With LAK with a full core hole on r2SCAN geometries, we obtain for a hydroxyl's O at interstitial H (charge +1) in low-density a-InGaZnO4 (ρ = 4.75 g/cm³) (remark: such values missed their lab check; a learned potential made the glass; some sites include a lasting rearrangement of the glass) a shift of the onset of the O K-edge absorption (relative to the same atom without the defect, mean over the 3 sites where it's bonded to 2 In) of 1.99 eV, an O K-edge onset shift relative to the same atom without the defect, averaged over the 3 sites bonded to 2 In and 1 Zn of 2.14 eV, an O K-edge onset shift relative to the same atom without the defect, averaged over the 6 sites bonded to 1 In and 2 Zn of 2.00 eV, an O K-edge absorption centroid shift relative to the same atom without the defect, averaged over 16 sites of 0.81 eV, a shift of the intensity-weighted mean energy of the oxygen K-edge absorption from the same atom's defect-free value, minimum over 16 sites of 0.49 eV and an O K-edge XAS center-of-mass shift relative to the same atom with no defect (top of the range over 16 sites) of 1.36 eV.

Calculations on a hydroxyl's O at interstitial H (charge +1) in amorphous 5:1:6 indium-gallium-zinc oxide with r2SCAN with a full core hole (remark: such values missed their lab check; a learned potential made the glass; some sites include a lasting rearrangement of the glass) yield an O K-edge onset shift relative to the same atom without the defect, averaged over 16 sites of 1.90 eV, a shift in the O K-edge onset energy relative to the same atom in the defect-free structure, lowest value among 16 sites of 1.32 eV, a maximum signed shift among 16 sites of the O K-edge NEXAFS onset from that of the same atom in the defect-free cell of 2.51 eV, a spread (1 s.d.) of the X-ray absorption onset shift at the oxygen K edge among 16 sites of 0.27 eV, an O K-edge onset shift relative to the same atom without the defect, averaged over the 8 sites bonded to 2 In and 1 Zn of 1.92 eV and an O K-edge onset shift relative to the same atom without the defect, averaged over the 5 sites bonded to 1 In and 2 Zn of 1.75 eV.

With LAK with a full core hole on r2SCAN geometries, we obtain for an O atom (of a hydroxyl; neighbours Ga at 1.95 Å (which has 5 O), In at 2.09 Å (6 O), In at 2.49 Å (6 O); H at 0.971 Å; 0.97 Å from the defect) at interstitial H (charge +1; as a hydroxyl; nearest metals Ga at 2.5 Å, Ga at 2.6 Å, In at 2.7 Å, In at 3.0 Å and In at 3.0 Å) in amorphous In-Ga oxide (In:Ga = 1:1) (remark: such values missed their lab check; a learned potential made the glass) a shift in the O K-edge absorption threshold with respect to the same atom without the defect of 2.55 eV and an O K-edge XAS spectral centroid relative to that of the same atom in the absence of the defect of 1.03 eV.

Calculations on an O atom (neighbours Ga at 1.85 Å (which has 5 O), Zn at 1.97 Å (4 O), Zn at 2.02 Å (4 O), In at 2.25 Å (4 O); 2.87 Å from the defect) at an O vacancy (charge 0; the missing O was bonded to 2 In and 1 Ga; nearest metals In at 1.5 Å, In at 1.6 Å, Ga at 2.9 Å, Ga at 3.1 Å and In at 3.4 Å) in amorphous 3:1:2 indium-gallium-zinc oxide with r2SCAN with a full core hole (remark: such values missed their lab check; a learned potential made the glass; it may ionize in a larger cell; includes a lasting rearrangement of the glass) yield a shift in the O K-edge absorption threshold with respect to the same atom without the defect of -0.72 eV and an O K-edge XAS spectral centroid relative to that of the same atom in the absence of the defect of -0.02 eV.